At the r2SCAN level, V6AlAs in Pm-3 (remark: metallic, and in good metals electrons carry most of the heat) shows a bulk-to-shear modulus ratio of 2.90, a P-wave velocity VP of 6.55 km/s, a transverse acoustic velocity of 3.18 km/s, an average acoustic velocity of 3.58 km/s, a ΘD of 449 K and a theoretical minimum κL of 1.3 W/(m·K).